First-principles data

| Crystal | Symmetry | System | Theory | Result | experiment |
|---|---|---|---|---|---|
| Al3B8 | Fmmm | - | DFT (PBEsol) | crystal density 2.86 g/cm^3; ΔE vs. competing phases 71 meV/atom; DOS at EF 0.19 per eV per atom | - |
| La4O10 | C2/m | - | r2SCAN+rVV10 | crystal density 5.72 g/cm^3; ΔE vs. competing phases 63 meV/atom; cohesive energy Ec 5.93 eV per atom | - |
| FeP3Ru2Ti3 | Amm2 | - | r2SCAN+rVV10 | crystal density 6.91 g/cm^3; cohesive energy Ec 5.92 eV per atom; DOS at EF 0.598 per eV per atom | - |
| La4Mg2N4S | P-3m1 | - | r2SCAN+rVV10 | crystal density 5.93 g/cm^3; ΔE vs. competing phases 68 meV/atom; cohesive energy Ec 5.37 eV per atom; DOS at EF 0.24 per eV per atom | - |
| B5CSr | P4mm | - | DFT (r2SCAN) | crystal density 3.71 g/cm^3; ΔE vs. competing phases 154 meV/atom; cohesive energy Ec 6.08 eV per atom; DOS at EF 0.11 per eV per atom | - |
| Cu2Ge2O7Sr | Pnma | - | r2SCAN+U | crystal density 5.00 g/cm^3 | - |
| CdCs2SnTe4 | Fddd | - | r2SCAN+rVV10 | crystal density 4.97 g/cm^3; ΔE vs. competing phases 19 meV/atom; cohesive energy Ec 2.85 eV per atom | - |
| O4SiV2 | Imma | - | r2SCAN+U | crystal density 4.50 g/cm^3 | - |
| wurtzite ZnO | P63mc | - | DFT (r2SCAN) | crystal density 5.70 g/cm^3; ΔE vs. competing phases -968 meV/atom; cohesive energy Ec 3.77 eV per atom | density 5.66 g/cm³ (hexagonal), cohesive energy 3.7563 eV per atom (hexagonal, 0 K) |
| P9V5 | Cm | - | DFT (r2SCAN) | crystal density 4.69 g/cm^3; ΔE vs. competing phases 14 meV/atom; cohesive energy Ec 4.53 eV per atom; DOS at EF 0.13 per eV per atom | - |
| AlGa2Sc | P4/mmm | - | DFT (r2SCAN) | crystal density 5.23 g/cm^3; ΔE vs. competing phases 2 meV/atom; cohesive energy Ec 3.83 eV per atom; DOS at EF 0.37 per eV per atom | - |
| BNa3O3 | P6_3/m | - | DFT (r2SCAN) | crystal density 2.51 g/cm^3; ΔE vs. competing phases 30 meV/atom; cohesive energy Ec 4.68 eV per atom | - |
| Sr4Fe4O11 | Cmmm | - | r2SCAN+U | crystal density 5.37 g/cm^3; ΔE vs. competing phases -9 meV/atom | - |
| BaPd | P6_3/mmc | - | DFT (r2SCAN) | crystal density 6.50 g/cm^3; ΔE vs. competing phases -20 meV/atom; cohesive energy Ec 3.66 eV per atom; DOS at EF 0.23 per eV per atom | - |
| Co2MnNb2NiSb3 | Imm2 | - | DFT (r2SCAN) | crystal density 8.30 g/cm^3; ΔE vs. competing phases 51 meV/atom; cohesive energy Ec 4.52 eV per atom; DOS at EF 0.58 per eV per atom | - |
| Cd3Sb4Sr3 | I-43d | - | DFT (r2SCAN) | crystal density 6.02 g/cm^3; ΔE vs. competing phases 120 meV/atom; cohesive energy Ec 2.60 eV per atom | - |
| Bi2Sn2Sr7 | R-3m | - | DFT (r2SCAN) | crystal density 4.57 g/cm^3; ΔE vs. competing phases 25 meV/atom; cohesive energy Ec 3.04 eV per atom | - |
| CaAuI | P-3m1 | - | optB86b-vdW | crystal density 6.28 g/cm^3; DOS at EF 0.19 per eV per atom | - |
| Dy2MoO6 | P2/c | - | DFT (r2SCAN) | crystal density 7.73 g/cm^3 | - |
| scheelite-type BiF4Li | - | - | DFT (r2SCAN) | crystal density 6.22 g/cm^3; ΔE vs. competing phases -1 meV/atom; cohesive energy Ec 4.03 eV per atom | - |
| Au2MgO4 | I4_1 | - | DFT (r2SCAN) | crystal density 9.61 g/cm^3; ΔE vs. competing phases -19 meV/atom; cohesive energy Ec 3.82 eV per atom | - |
| C3Sc2Ta | Immm | - | DFT (r2SCAN) | crystal density 7.11 g/cm^3; ΔE vs. competing phases 74 meV/atom; cohesive energy Ec 7.15 eV per atom; DOS at EF 0.36 per eV per atom | - |
| huntite-type B4Ga3O12Y | R32 | - | r2SCAN+rVV10 | crystal density 4.66 g/cm^3; ΔE vs. competing phases 10 meV/atom; cohesive energy Ec 6.29 eV per atom | - |
| BRu3Th | Pm-3m | - | DFT (r2SCAN) | crystal density 11.92 g/cm^3; ΔE vs. competing phases -70 meV/atom; cohesive energy Ec 6.72 eV per atom; DOS at EF 0.52 per eV per atom | - |
| GaAlS3 | Cc | - | DFT (r2SCAN) | crystal density 2.92 g/cm^3; ΔE vs. competing phases 10 meV/atom; cohesive energy Ec 4.08 eV per atom | - |
| Cu5ZnTi4Ta4O24 | P222 | - | r2SCAN+U | crystal density 6.76 g/cm^3; ΔE vs. competing phases 17 meV/atom | - |
| Sn2As5 | C2/m | - | DFT (r2SCAN) | crystal density 5.29 g/cm^3; cohesive energy Ec 2.98 eV per atom | - |
| AgNSeTh | P4/nmm | - | DFT (r2SCAN) | crystal density 8.99 g/cm^3; ΔE vs. competing phases -21 meV/atom; cohesive energy Ec 5.48 eV per atom | - |
| Ca2PbSe4Sr | P4/mmm | - | DFT (r2SCAN) | crystal density 5.06 g/cm^3; ΔE vs. competing phases 23 meV/atom; cohesive energy Ec 4.27 eV per atom | - |
| In3KMg3Na2Pb3Se12 | Imma | NM calculation | DFT (r2SCAN) | crystal density 5.77 g/cm^3; cohesive energy Ec 3.25 eV per atom | - |
| TiV2C3 | P21/m | - | DFT (PBEsol) | crystal density 5.67 g/cm^3; ΔE vs. competing phases 37 meV/atom; DOS at EF 0.41 per eV per atom | - |
| AgCu2Sc3Se6 | P31m | - | DFT (r2SCAN) | crystal density 5.32 g/cm^3; ΔE vs. competing phases 33 meV/atom; cohesive energy Ec 4.42 eV per atom | - |